Crystal, System, Functional, Remark, Height of O above the clean surface's top atoms [Å], Distance from O to the nearest Si [Å], Distance from O to the nearest Ni [Å], Distance from O to the nearest other O of the layer [Å], Bader charge of O [e]
interstitially dissolved O in the subsurface region of NiSi(010) terminated by Ni and Si, "b shortest, c longest (b < a < c), O layer of 5.2 nm⁻², 3 per cell, least tightly bound atom in the most stable site at depth ≤ 2.15 Å, with the others still on the surface", rev-vdW-DF2, "a whole plane shifted sideways, so it may depend on the slab's size; metastable, as a structure with a displaced host atom lies lower", -0.80, 1.73, 1.98, 2.57, -1.48